According to HSE06, tetragonal AISe (110) (film thickness 6.4 Å) has a calculated lowest direct band-gap energy E_dir of 2.303 eV. In experiments on bulk AgInSe2 (chalcopyrite, I-42d), the band gap is 1.24 eV (direct).

According to HSE06, Li substituting for Hg in HgGa2Se3Te (P1) (1 in 5) (remark: doubtful: a missing or small moment may come from starting with too little spin, or none) has a calculated largest energy gap near the Fermi level of 1.723 eV and a calculated HOMO-LUMO gap of 0.000 eV.

According to optPBE-vdW, LaCrCl2F4 (I4/mmm) has a maximum spin magnetic moment on a single atom of 2.799 μB.

At the r2SCAN level, a neutral Sr vacancy in SrPb3S4 (Cmmm) (32-atom cell) shows a mean radial shift ⟨Δr⟩ of the defect's first neighbours (negative if inward) of 0.113 Å and a maximum displacement of a host atom from its unrelaxed position of 0.150 Å.